Computed values

r2SCAN run on 2H ε-gallium(II) selenide finished: calculated Kane energy of the transition across the least direct gap = 3.12 eV
r2SCAN run on Zr₅YBaCs₁₁As₁₂ (space group P1) finished: calculated Kane energy of the transition across the least direct gap = 0.04 eV
r²SCAN+U run on vanadium monoxide (space group P6₃/mmc), gap: HSE06, wavelength: 589, thickness: 500 finished: calculated Kane energy of the transition across the least direct gap = 0.00 eV
r2SCAN run on Bi₂CaNa₄ (space group P2₁/m) finished: calculated Kane energy of the transition across the least direct gap = 3.85 eV
r2SCAN run on Y4Si3H4Br4F10 (space group P-1) finished: calculated Kane energy of the transition across the least direct gap = 4.91 eV
r2SCAN run on cesium auride (space group Fm-3m) finished: calculated Kane energy of the transition across the least direct gap = 2.78 eV
r2SCAN run on CrTiTaO6 (space group P42nm), gap: HSE06, wavelength: 193, thickness: 500 finished: calculated Kane energy of the transition across the least direct gap = 0.00 eV
r2SCAN run on Cu₄Ge₂HI₄Cl (space group P-3m1) finished: calculated Kane energy of the transition across the least direct gap = 5.13 eV
r²SCAN+U run on Fe3O4 (space group P41) finished: calculated Kane energy of the transition across the least direct gap = 0.00 eV, calculated height of the onset of absorption above the band gap = 0.10 eV, birefringence at 589 nm = 0.078, refractive index at 589 nm = 2.55 [lab value: Fe3O4 (magnetite, Fd-3m): refractive index = 2.4]
r²SCAN+rVV10 run on ScCuBaTeSe₂ (space group Cmcm) finished: calculated Kane energy of the transition across the least direct gap = 0.00 eV
r2SCAN run on Mg3N2 (space group Ia-3) finished: calculated Kane energy of the transition across the least direct gap = 8.80 eV
r2SCAN run on Nb₂ZnTl₄O₈ (space group C2/m) finished: calculated Kane energy of the transition across the least direct gap = 0.22 eV
r²SCAN+U run on titanium sesquioxide (space group Fddd) finished: calculated Kane energy of the transition across the least direct gap = 0.18 eV, calculated height of the onset of absorption above the band gap = 0.01 eV, birefringence at 589 nm = 0.948, refractive index at 589 nm = 1.46
r²SCAN+rVV10 run on RaTl₄Se₇ (space group Pmn2₁) finished: calculated Kane energy of the transition across the least direct gap = 1.72 eV
r²SCAN+U run on MoOsSr₂O₆ (space group P2₁/c) finished: calculated Kane energy of the transition across the least direct gap = 0.01 eV, calculated height of the onset of absorption above the band gap = 0.35 eV, birefringence at 589 nm = 0.014, refractive index at 589 nm = 1.32
r2SCAN run on ZnLaPO (space group P4/nmm) finished: calculated Kane energy of the transition across the least direct gap = 0.00 eV
r2SCAN run on AgCa₂O₃ (space group C2/c) finished: calculated Kane energy of the transition across the least direct gap = 0.05 eV
r2SCAN run on Ba2Pb2ZrO6 (space group R-3) finished: calculated Kane energy of the transition across the least direct gap = 0.18 eV
r²SCAN+U run on Sr2NbVO6 (space group I4/m) finished: calculated Kane energy of the transition across the least direct gap = 0.00 eV, calculated height of the onset of absorption above the band gap = 1.79 eV, birefringence at 589 nm = 0.146, refractive index at 589 nm = 2.83
r2SCAN run on NbZrO₃N (space group P2₁/c), gap: G0W0, wavelength: 589, thickness: 500 finished: calculated Kane energy of the transition across the least direct gap = 0.54 eV
r2SCAN run on luzonite-type In₀.₂₅Ga₀.₇₅P finished: calculated Kane energy of the transition across the least direct gap = 7.20 eV
r2SCAN run on IrB (space group F-43m) finished: calculated Kane energy of the transition across the least direct gap = 5.35 eV
r²SCAN+rVV10 run on Cd₁₁Ge₂Te₁₁ (space group Pmm2) finished: calculated Kane energy of the transition across the least direct gap = 1.31 eV
r2SCAN run on NbHg₂SbO₆ (space group C2) finished: calculated Kane energy of the transition across the least direct gap = 1.05 eV